Calculated properties

- SiO2(101) (α-cristobalite, 4.9 single silanols/nm²), band of the bend of OH bonded to B (mixed with the Si-O stretch of O bonded to B and Si; B-O stretch of O bonded to B and Si; the higher in wavenumber of 2 such; one mode per cell) at the reacting site before the step B-O-H* + HfCl4 → B-O-HfCl3* + HCl (earlier: BCl3 binds at O-H and loses Cl as HCl, then H2O replaces the grafted group's Cl with OH, releasing HCl (twice)), in-plane cell area of 1.6 nm²: PBEsol (remark: such values missed their lab check in r2SCAN+rVV10) harmonic wavenumber 1071 cm-1